- Li2Pb2CuB4O10 (space group C2/c): DFT-r2SCAN elastic constant C46 1.4 GPa
- Sc3MgN (space group C2/m): DFT-r2SCAN elastic constant C44 63.0 GPa, elastic constant C55 18.6 GPa, elastic constant C66 31.9 GPa, elastic constant C15 2.5 GPa, elastic constant C25 -17.4 GPa, elastic constant C35 11.5 GPa
- BaSn₂O₃ (space group No. 5): DFT-r2SCAN elastic constant C44 8.6 GPa, elastic constant C55 15.2 GPa, elastic constant C66 17.6 GPa, elastic constant C15 -3.8 GPa, elastic constant C25 1.5 GPa, elastic constant C35 -1.4 GPa
- Cu₅AuZn₄ (space group No. 123): DFT-r2SCAN elastic constant C11 144 GPa, elastic constant C12 138 GPa, elastic constant C13 136 GPa, elastic constant C33 154 GPa, elastic constant C44 90.3 GPa, elastic constant C66 92.8 GPa
- V₂MoCo (space group No. 123): DFT-r2SCAN elastic constant C11 350 GPa, elastic constant C12 153 GPa, elastic constant C13 147 GPa, elastic constant C33 370 GPa, elastic constant C44 92.7 GPa, elastic constant C66 118 GPa
- Sr2Zn3(PO4)2(TeO3)2 (space group P21/c): DFT-r2SCAN elastic constant C11 150 GPa, elastic constant C12 53.0 GPa, elastic constant C13 63.4 GPa, elastic constant C22 91.4 GPa, elastic constant C23 37.9 GPa, elastic constant C33 119 GPa
- Y₄GeBiSe₂ (space group No. 10): r²SCAN+rVV10 elastic constant C46 18.6 GPa
- Ag₂AuGeS₄ (space group No. 121): DFT-r2SCAN elastic constant C11 80.6 GPa, elastic constant C12 62.9 GPa, elastic constant C13 58.8 GPa, elastic constant C33 79.9 GPa, elastic constant C44 20.8 GPa, elastic constant C66 31.9 GPa